Simulation summary

bare TiN(100), reaction Ru(tmm)(CO)3 → Ru(tmm)(CO)2* + CO* (Ru(tmm)(CO)3 = tricarbonyl(trimethylenemethane)ruthenium) at a full inhibitor layer of pinacolborane (bound by HBpin → HBpin*; 2.2 per nm²), less one molecule per cell,, 1.78 nm² cell by rev-vdW-DF2//r2SCAN+rVV10 (remark: not checked against measurements; an unconfirmed saddle; its electronic state is in doubt; the inhibitors move aside, over an unknown barrier) -> energy of the transition state with respect to the separated reactants -0.39 eV, reaction barrier from the adsorbed state 0.60 eV, TS energy on the inhibited surface relative to that on the uninhibited surface, each at its best site -0.09 eV